Q: What does HSE06 give for a Si vacancy near the interface of pseudomorphic Si0.5Ge0.5 on Si(001) (0.7 Å into the Si0.5Ge0.5 from interface 1, at a site bonded to 2 Ge + 2 Si) (remark: one site in one model; this method missed its lab check)?
A: The defect transition level above the valence band of Si₀.₅Ge₀.₅ for charge -1 → -2, without lattice relaxation after the transition is 0.71 eV, the relaxation energy after the vertical transition from charge -1 to -2 is 0.16 eV, the defect transition level above the valence band of Si₀.₅Ge₀.₅ for charge -2 → -1, without lattice relaxation after the transition is 0.31 eV, the relaxation energy after the vertical transition from charge -2 to -1 is 0.24 eV and the mass-weighted displacement ΔQ between charge states -1 and -2 is 4.2 amu^½ Å.